Calculated properties

Tm2Mo2C3 (space group C2/m); r2SCAN; real relative permittivity (n² − k²) at 633 nm 4.4; dielectric loss factor ε″ at 633 nm wavelength 14
Zr4IrAu (space group P4/mmm, no. 123); r2SCAN; real relative permittivity (n² − k²) at 633 nm 1.7; dielectric loss factor ε″ at 633 nm wavelength 26
La6OsPt2Cl3 (space group C2/m, no. 12); r2SCAN+rVV10; real relative permittivity (n² − k²) at 633 nm 2.1; dielectric loss factor ε″ at 633 nm wavelength 5.6
YPd7P2 (space group I4/mmm, no. 139); r2SCAN; real relative permittivity (n² − k²) at 633 nm 5.0; dielectric loss factor ε″ at 633 nm wavelength 23
Rh2CuSi (space group Fm-3m, no. 225); r2SCAN; real relative permittivity (n² − k²) at 633 nm -0.15; dielectric loss factor ε″ at 633 nm wavelength 22
SrAg5In (space group I-4m2); r2SCAN; real relative permittivity (n² − k²) at 633 nm -15; dielectric loss factor ε″ at 633 nm wavelength 8.9
GeI3Br4 (space group Amm2); r2SCAN+rVV10; real relative permittivity (n² − k²) at 633 nm 4.7; dielectric loss factor ε″ at 633 nm wavelength 0.36
Y3Ni2Rh7 (space group R-3m, no. 166); r2SCAN; real relative permittivity (n² − k²) at 633 nm -12; dielectric loss factor ε″ at 633 nm wavelength 29
epsilon-diiron nitride; r2SCAN; real relative permittivity (n² − k²) at 633 nm 1.5; dielectric loss factor ε″ at 633 nm wavelength 18
Mg3Ag4Ga (space group Immm); r2SCAN; real relative permittivity (n² − k²) at 633 nm -20; dielectric loss factor ε″ at 633 nm wavelength 17
AgSbTeSe (space group Cm, no. 8); r2SCAN+rVV10; real relative permittivity (n² − k²) at 633 nm -7.1; dielectric loss factor ε″ at 633 nm wavelength 16
Y6RhS5 (space group C2/m, no. 12); r2SCAN; real relative permittivity (n² − k²) at 633 nm -3.0; dielectric loss factor ε″ at 633 nm wavelength 9.2
Li2La2Ge3 (space group Cmcm, no. 63); r2SCAN; real relative permittivity (n² − k²) at 633 nm 11; dielectric loss factor ε″ at 633 nm wavelength 17
Sm2Mn3Cu9P7 (space group P-6, no. 174); r2SCAN; real relative permittivity (n² − k²) at 633 nm 9.9; dielectric loss factor ε″ at 633 nm wavelength 21
W3Mo (space group Cmcm, no. 63); r2SCAN; real relative permittivity (n² − k²) at 633 nm 4.2; dielectric loss factor ε″ at 633 nm wavelength 26
Ca2Y2In3 (space group R-3m); r2SCAN; real relative permittivity (n² − k²) at 633 nm -2.5; dielectric loss factor ε″ at 633 nm wavelength 18
Ba5Rh3 (space group P63/mcm); r2SCAN; real relative permittivity (n² − k²) at 633 nm 0.26; dielectric loss factor ε″ at 633 nm wavelength 17
Pd6Zn (space group R-3m, no. 166); r2SCAN; real relative permittivity (n² − k²) at 633 nm -10; dielectric loss factor ε″ at 633 nm wavelength 18
BaPt2In2 (space group C2/c); r2SCAN; real relative permittivity (n² − k²) at 633 nm -6.7; dielectric loss factor ε″ at 633 nm wavelength 13
Y3GaOS (space group P21/m); r2SCAN; real relative permittivity (n² − k²) at 633 nm 0.53; dielectric loss factor ε″ at 633 nm wavelength 13
CaLa2Ag (space group Immm, no. 71); r2SCAN; real relative permittivity (n² − k²) at 633 nm -10; dielectric loss factor ε″ at 633 nm wavelength 18
Mg2Zr3NiIr2Al (space group Amm2, no. 38); r2SCAN; real relative permittivity (n² − k²) at 633 nm -3.1; dielectric loss factor ε″ at 633 nm wavelength 23
Sr2CoZnN (space group P4/mmm, no. 123); r2SCAN; real relative permittivity (n² − k²) at 633 nm 0.31; dielectric loss factor ε″ at 633 nm wavelength 9.5
La2MgAl (space group Fm-3m, no. 225); r2SCAN; real relative permittivity (n² − k²) at 633 nm -3.2; dielectric loss factor ε″ at 633 nm wavelength 27
V2W4Mo3 (space group P-3m1, no. 164); r2SCAN; real relative permittivity (n² − k²) at 633 nm -1.2; dielectric loss factor ε″ at 633 nm wavelength 26
LiPt (space group P-6m2, no. 187); r2SCAN; real relative permittivity (n² − k²) at 633 nm -8.1; dielectric loss factor ε″ at 633 nm wavelength 7.2
BiSnSe (space group Cm, no. 8); r2SCAN+rVV10; real relative permittivity (n² − k²) at 633 nm 11; dielectric loss factor ε″ at 633 nm wavelength 24
Fe3Rh4Ga (space group P4/mmm, no. 123); r2SCAN; real relative permittivity (n² − k²) at 633 nm 5.6; dielectric loss factor ε″ at 633 nm wavelength 28
BaSrAu2As2 (space group P-3m1, no. 164); r2SCAN+rVV10; real relative permittivity (n² − k²) at 633 nm 13; dielectric loss factor ε″ at 633 nm wavelength 11
La6Al2CO (space group Fm-3m); r2SCAN; real relative permittivity (n² − k²) at 633 nm -7.4; dielectric loss factor ε″ at 633 nm wavelength 18
SrPtAuAl2 (space group P4/nmm, no. 129); r2SCAN; real relative permittivity (n² − k²) at 633 nm -14; dielectric loss factor ε″ at 633 nm wavelength 13
V2FeCo (space group P4/mmm, no. 123); r2SCAN; real relative permittivity (n² − k²) at 633 nm 8.2; dielectric loss factor ε″ at 633 nm wavelength 26